{"compound": "MnS2", "space_group": "R-3m", "method": "r2SCAN+rVV10", "net magnetic moment μ [μB/atom]": 1.00}
{"compound": "ZrSi2C3", "space_group": "P3m1", "method": "r²SCAN", "remark": "doubtful", "hole effective mass (harmonic mean over directions) [m₀]": 1.001}
{"compound": "LaScO₂S", "space_group": "No. 99", "method": "TPSSh", "computed smallest direct gap [eV]": 4.407}
{"compound": "cuprous cyanide (CuCN)", "space_group": "No. 183", "method": "optB88-vdW", "mean atomic volume [Å3/atom]": 15.1}